At the r2SCAN meta-GGA level, Ba3InRh2O9 (No. 194) shows a nearest neighbours (Rh–O) of 1.96 Å, a nearest neighbours (In–O) of 2.12 Å and a nearest neighbours (Ba–O) of 2.91 Å.

According to r2SCAN meta-GGA, Ca2PdSi2 (No. 12) has an interband ε2 (0.5 eV) of 40, an interband ε2 (0.75 eV) of 20, an interband ε2 (1 eV) of 13, an interband ε2 (1.25 eV) of 11, an interband ε2 (1.5 eV) of 12 and an interband ε2 (2 eV) of 11.

At the r2SCAN meta-GGA level, MgNi5Ga2 (No. 139) shows an interband ε2 (0.5 eV) of 63, an interband ε2 (0.75 eV) of 39, an interband ε2 (1 eV) of 26, an interband ε2 (1.25 eV) of 20, an interband ε2 (1.5 eV) of 18 and an interband ε2 (2 eV) of 15.

According to r2SCAN meta-GGA, Ca2AgZn (No. 11) has a plasma frequency of 4.61 eV, a rms Fermi velocity of 5.75 ×10⁵ m/s, a resistivity times mean free path of 14.4 ×10⁻¹⁶ Ω m², a lowest plasma frequency of 3.76 eV, a highest plasma frequency of 5.56 eV and a resistivity times mean free path along best axis of 10.5 ×10⁻¹⁶ Ω m².

According to r2SCAN meta-GGA, MnNbRhSe4 (No. 8) has an electrons per atom (filled shells, Se 4p) of 4.5 and a band centre from the Fermi level (filled shells, Se 4p) of -3.75 eV.

At the r2SCAN meta-GGA level, Tm5As2O10Cl (C2/m) shows an electron mass (at 5° from the normal to the ab plane) of 1.1 m_e, an electron mass (along b) of 1.3 m_e and an electron mass (at 5° from a) of 5.4 m_e.

According to r2SCAN meta-GGA, BaCeTcN4 (P21/m) has a field gradient Vzz (Ba) of -7.92 ×10²¹ V/m², a field gradient's asymmetry (Ba) of 0.23, a quadrupole coupling size (Ba) of 45.2 MHz, a highest NQR line (Ba) of 22.8 MHz, a field gradient Vzz (Tc) of -7.03 ×10²¹ V/m² and a field gradient's asymmetry (Tc) of 0.03.

According to r2SCAN meta-GGA, Rh12Si5 (No. 87) has an energy of formation of -0.60 eV/atom.